We ran r²SCAN on As substituting for Si at the Σ19 (331)[1-10] symmetric tilt grain boundary in diamond-cubic Si (substituting for Si 3.9 Å from the boundary plane, charge 0, one solute atom per 0.97 nm²) (remark: not checked against measurements; a carrier is delocalized, so it depends on the cell's size) and found that its solute segregation energy, referenced to a substitutional site in bulk Si (negative values favour segregation) is 0.00 eV.